formula, symmetry, case, method, result
rhombohedral Zr2Hf3C2N3, No. 160, "Ta substitutional on Zr (TaZr) (next to 6 N), 16.7% Ta", SOGGA, DOS near EF (about ±0.4 eV) 0.249 states/eV per atom
tetragonal CuNi2Co, No. 119, "neutral Cu on the Ni site (CuNi) (site 1 of 2), 36-atom cell", BEEF-vdW, DOS near EF (about ±0.4 eV) 1.131 states/eV per atom; spin polarization around the Fermi energy -67.54 %; cell spin magnetic moment 24.04 Bohr magnetons; largest local magnetic moment (spin contribution) 1.687 Bohr magnetons
triclinic Pd3VHfTe10, No. 1, "neutral Te-site vacancy (v_Te) (site 7 of 10), 30-atom cell", hybrid DFT (HSE06), DOS near EF (about ±0.4 eV) 0.298 states/eV per atom; spin polarization around the Fermi energy 9.01 %; cell spin magnetic moment 2.927 Bohr magnetons; largest local magnetic moment (spin contribution) 1.930 Bohr magnetons
Y2RuNi, P4/mmm, -, N12, DOS near EF (about ±0.4 eV) 0.478 states/eV per atom
PdPtNi3GeSi3, Pm, -, LAK, DOS near EF (about ±0.4 eV) 0.355 states/eV per atom
CaPdIn, P31m, -, DFT (PBEsol), DOS near EF (about ±0.4 eV) 0.495 states/eV per atom
cubic CoRbKF6, No. 216, -, DFT (PBEsol), DOS near EF (about ±0.4 eV) 0.476 states/eV per atom; spin polarization around the Fermi energy -94.45 %; largest local magnetic moment (spin contribution) 0.801 Bohr magnetons
tetragonal ZrHf4C5, No. 139, -, DFT (r2SCAN), DOS near EF (about ±0.4 eV) 0.118 states/eV per atom